When [Te(C3H2O4)(OH)5]⁻ dissolved in water (octahedral, singlet, ligand bound by 1 carboxyl O; ligand, in any protonation state: malonate) is calculated with B3LYP-D4/C-PCM with 12 explicit outer waters, the mean coordination bond length ⟨Te–O(carboxyl)⟩ is 2.074 Å, the average Te–OH bond length is 1.953 Å, the number of hydrogen bonds donated to outer-sphere water molecules is 3 and the hydrogen-bond number NHB (donor: outer waters, acceptor: solute) is 7.